DFT results

[HSE06+SOC] ZnSe/ZnS0.5Te0.5 on GaAs(110): ΔEc (ZnS0.5Te0.5 relative to ZnSe) = 0.376 eV, ΔEv (ZnSe relative to ZnS0.5Te0.5) = -0.494 eV, calculated band gap Eg of ZnSe = 2.318 eV, calculated band gap Eg of ZnS0.5Te0.5 = 2.199 eV
[r²SCAN] Zr in place of Ti at the interface of Ti5Si3(10-11) on Si(001), 1.69×10¹⁴ per cm² (remark: the contact is strongly strained; an idealized interface; this method failed its lab check): ΔE (main interface site → interstitial site in Si interior) = 3.80 eV, E(Ti site, 1st atomic layer of Ti5Si3) − E(main interface site) = 0.00 eV, relative energy (substituting for Ti in atomic layer 3 of Ti5Si3, vs. main interface site) = 0.34 eV, energy on the Ti site in the fourth atomic layer of Ti5Si3 relative to the main interface site = 0.44 eV, E_rel (Ti site, Ti5Si3 interior, main interface site = 0) = 0.31 eV